Computed values

mBEEF run on ordered Mg0.4Cd0.6S0.4Te0.6 (Imm2) finished: formation energy per atom = -0.84 eV atom⁻¹
SevenNet-0 (machine-learned potential) run on ScNi4Cd (F-43m) finished: formation energy per atom = -0.37 eV atom⁻¹
hybrid DFT (HSE06) run on aluminum arsenide (P42/mnm) (remark: doubtful: it includes the strain energy of another functional's geometry) finished: formation energy per atom = -0.57 eV atom⁻¹ [observed: AlAs (F-43m): formation enthalpy = -120 kJ/mol]
PET-OMat-S (machine-learned potential) run on Sr2Zn3Ge (Pmm2) finished: formation energy per atom = -0.37 eV atom⁻¹
BEEF-vdW run on Au2AgIn (C2/m) finished: formation energy per atom = -0.10 eV atom⁻¹
DFT (r2SCAN) run on NbNi5 (F-43m) finished: formation energy per atom = -0.18 eV atom⁻¹
r2SCAN+SOC run on Au2AgZn (P4mm) finished: formation energy per atom = -0.09 eV atom⁻¹
DFT-PBEsol run on lead antimonate (C2/m) finished: formation energy per atom = -1.21 eV atom⁻¹